Simulation summary

formula & symmetry & system & method & density of states within about 0.2 eV of the Fermi energy [states/eV per atom] \\
\hline
Nb$_{2}$TaSiGe$_{5}$ & C2, #5 & - & HSE06 & 0.308 \\
Sr$_{2}$IrPtSi$_{2}$ & P$\bar{4}$m2, #115 & +1.8% shear deformation between [100] and [001] & HSE06 & 0.255 \\